crystal & case & functional & remark & result & measured \\
\hline
HfO₂(110) (Pca2₁) on GaAs(110) (F4̄3m) & - & r2SCAN+rVV10 with HSE06 band edges & - & hole barrier from HfO₂ into GaAs -3.61 eV; electron barrier from GaAs into HfO₂ 1.13 eV & the interface of GaAs with HfO2: valence band offset = 2.59 eV (GaAs's edge is the higher, film, HR-XPS core-level); the interface of HfO2 with GaAs: conduction band offset = 1.9 eV (in size) \\
InAs(110) (F4̄3m) on InP(110) (F4̄3m) & - & r2SCAN+rVV10 with dielectric-dependent hybrid r2SCAN band edges & this method missed its lab check & electron barrier from InP into InAs -0.77 eV & the interface of InP with InAs: conduction band offset = 0.5 eV (InP's edge is the higher) \\
RbH(110) (Fm3̄m) with a SmRh(110) (Pm3̄m) overlayer & - & r2SCAN+rVV10 with HSE06 band edges & this method failed a lab check: a barrier's change between two metals on one substrate; 4f levels left out & n-type barrier height 0.62 eV; p-type barrier height 3.28 eV & - \\
a-La₀.₆Si₀.₄O₁.₇/4H-SiC heterojunction & - & dielectric-dependent PBE0 & a learned potential made the glass & computed forbidden gap width of the dielectric 6.510 eV & - \\
Si₀.₅Ge₀.₅/Si(111) interface containing Cl interstitials & 0.65×10¹⁴ cm⁻² & r2SCAN & the alloy is an ordered stand-in & segregation energy relative to bulk silicon -0.33 eV; interface segregation energy with respect to a bulk-like site in Si₀.₅Ge₀.₅ 0.06 eV & - \\
Ni₂Si/Si(110), with Er segregation & - & r2SCAN with HSE06 band edges & this method failed its lab check; 4f levels left out & n-type barrier height 0.39 eV; p-type barrier height 0.73 eV & - \\
ScB₁₂/AlGaN₂(0001̄) & - & r2SCAN & - & areal energy density of the interface 0.47 J/m² & - \\
C2/c BiVO4(010) on Fd-3m C(100) & - & r2SCAN+rVV10 & - & separation work 2.59 J/m²; shortest distance across the interface 1.39 angstrom; interface dipole -0.69 eV & - \\